DFT results

When CsKTeSe in P3m1, No. 156 (+2.4% uniaxial strain along [11-20], other dimensions held) is calculated with DFT-PBEsol, the reciprocal of the direction-averaged inverse hole effective mass is 1.499 m₀, the E_strain is 1.433 meV/atom and the uniaxial normal stress (compression negative) is 0.583 GPa.

When HfSn4Se10 in P-3m1, No. 164 (-0.5% biaxial strain in the (0001) plane) is calculated with r2SCAN+rVV10, the reciprocal of the direction-averaged inverse hole effective mass is 0.310 m₀.